With HSE06 + transition-state theory with a kT/h prefactor, we obtain for an O vacancy near the interface of SiO2 on Si(001) (5.9 Å into the amorphous SiO2 from interface 1, total charge 0, reaction: Si-Si + HCl → Si-Cl + H-Si) (remark: one path at one site in one model; an end point may not be fully relaxed; may include a change elsewhere in the stack; not checked against measurements) a lg(k_f/s⁻¹), ZPE-corrected, at 125 °C of -12.2, a lg(k_f/s⁻¹), ZPE-corrected, at 400 °C of -1.7, a log10 k_−1 (k_−1 in s⁻¹, reverse step, ZPE-corrected) at 125 °C of -5.6 and a log10 k_−1 (k_−1 in s⁻¹, reverse step, ZPE-corrected) at 400 °C of 2.2.
Calculations on a Ge dangling bond (backed by three Ge) near the interface of GeO2 on Ge(001) (1.5 Å into the Ge from interface 2, total charge 0, reaction: Ge-H + HF → Ge-F + H2) with HISS + transition-state theory with a kT/h prefactor (remark: one path at one site in one model; the reactants have a lower arrangement; not checked against measurements) yield a lg(k_f/s⁻¹), ZPE-corrected, at 125 °C of -10.2 and a lg(k_f/s⁻¹), ZPE-corrected, at 400 °C of -0.5.
Calculations on an O-site vacancy near the SiO2 (nitrided)/SiC (4H, polar faces) interface (2.1 Å into the amorphous SiO2 from interface 1, the Si face, (0001), of 4H-SiC against nitrided SiO2, total charge 0, reaction: Si-Si + H2O → Si-OH + H-Si) with HSE06 + transition-state theory with a kT/h prefactor (remark: one path at one site in one model; not checked against measurements) yield a lg(k_f/s⁻¹), ZPE-corrected, at 125 °C of 4.5, a lg(k_f/s⁻¹), ZPE-corrected, at 400 °C of 8.1, a log10 k_−1 (k_−1 in s⁻¹, reverse step, ZPE-corrected) at 125 °C of -19.6 and a log10 k_−1 (k_−1 in s⁻¹, reverse step, ZPE-corrected) at 400 °C of -6.1.
With RPBE + transition-state theory with a kT/h prefactor, we obtain for V_O near the interface of Al2O3 with cation-terminated In0.5Ga0.5As(001) (1.0 Å into the amorphous Al2O3 from interface 1, the upper cation-terminated (001) face of In0.5Ga0.5As against Al2O3, total charge 0, reaction: the O vacancy + H2 → 2 H on its cations) (remark: one path at one site in one model; not checked against measurements) a lg(k_f/s⁻¹), ZPE-corrected, at 125 °C of 9.1, a lg(k_f/s⁻¹), ZPE-corrected, at 400 °C of 10.9, a log10 k_−1 (k_−1 in s⁻¹, reverse step, ZPE-corrected) at 125 °C of -4.4 and a log10 k_−1 (k_−1 in s⁻¹, reverse step, ZPE-corrected) at 400 °C of 2.9.
With HSE06+D3(BJ) + transition-state theory with a kT/h prefactor, we obtain for an O dangling bond with three Hf back bonds close to the interface of amorphous HfO2 on monolayer MoS2 (1.8 Å into the amorphous HfO2 from interface 1, total charge 0, reaction: O-H → bare O + H on a nearby anion) (remark: one path at one site in one model; not checked against measurements) a lg(k_f/s⁻¹), ZPE-corrected, at 125 °C of 6.1, a lg(k_f/s⁻¹), ZPE-corrected, at 400 °C of 9.1, a log10 k_−1 (k_−1 in s⁻¹, reverse step, ZPE-corrected) at 125 °C of 0.7 and a log10 k_−1 (k_−1 in s⁻¹, reverse step, ZPE-corrected) at 400 °C of 5.9.
Calculations on a silicon dangling bond backed by two Si and one Ge near the interface of HfO2/SiO2 on Si0.75Ge0.25(001) biaxially strained to Si (0.4 Å into the Si0.75Ge0.25 from interface 1, the upper (001) face of Si0.75Ge0.25 against SiO2, total charge -1, reaction: Si-H + H in a bond of the channel → bare Si + H2) with HSE06 + transition-state theory with a kT/h prefactor (remark: one path at one site in one model; the bonds that change differ from those named; this method missed its lab check) yield a lg(k_f/s⁻¹), ZPE-corrected, at 125 °C of 0.9, a lg(k_f/s⁻¹), ZPE-corrected, at 400 °C of 6.0, a log10 k_−1 (k_−1 in s⁻¹, reverse step, ZPE-corrected) at 125 °C of -2.8 and a log10 k_−1 (k_−1 in s⁻¹, reverse step, ZPE-corrected) at 400 °C of 3.9.
With HSE06 + transition-state theory with a kT/h prefactor, we obtain for a Ge•(Si₂Ge) dangling bond near the relaxed Si0.75Ge0.25(001)/SiO2 boundary (0.9 Å into the Si0.75Ge0.25 from interface 1, total charge 0, reaction: Ge-H → bare Ge + H in a nearby bond) (remark: one path at one site in one model; more than one step, with one saddle converged; this method missed its lab check) a lg(k_f/s⁻¹), ZPE-corrected, at 125 °C of -14.6 and a lg(k_f/s⁻¹), ZPE-corrected, at 400 °C of -3.1.
Calculations on a regular Si-O bond near the interface of HfO2/SiO2 on Si(110) (1.0 Å into the amorphous SiO2 from interface 1, the upper (110) face of Si against SiO2, total charge 0, reaction: among the atoms of Si-O + HF, a step that breaks O-H and F-H and forms O-H, Si-F, O-Hf and Si-F) with HISS + transition-state theory with a kT/h prefactor (remark: one path at one site in one model; a more direct path may be much lower; an end point may not be fully relaxed; not checked against measurements) yield a lg(k_f/s⁻¹), ZPE-corrected, at 125 °C of 1.2, a lg(k_f/s⁻¹), ZPE-corrected, at 400 °C of 6.2, a log10 k_−1 (k_−1 in s⁻¹, reverse step, ZPE-corrected) at 125 °C of 8.7 and a log10 k_−1 (k_−1 in s⁻¹, reverse step, ZPE-corrected) at 400 °C of 10.7.